DFT-PBEsol gives Ruddlesden-Popper Sr5Ti4O13 with 1 Ba for Sr in 2 formula units (stress-free, space group P1) (remark: not checked against measurements) a frequency of the lowest optical mode at Γ in the 44-atom cell without LO-TO splitting of 36 cm^-1 and a max. optical phonon freq. at Γ (44-atom cell, no NAC) of 814 cm^-1.